Simulation summary

formula  space group  case  method  lithium vacancy migration energy Em (machine-learning interatomic potential) [eV]  Li vacancy migration barrier for 3D diffusion (machine-learning potential) [eV]
lithium cuprate  Immm  ion: Li, by: vacancy  the learned potential PET-OMat (on structures that it relaxed and DFT didn't)  0.42  0.96
Cs2Li3GaO4  Ibam  ion: Li, by: vacancy  the learned potential PET-MAD (on structures that it relaxed and DFT didn't)  0.35  2.89
Li2HfTeO6  R3  ion: Li, by: vacancy  the learned potential PET-MAD (on structures that it relaxed and DFT didn't)  1.42  1.49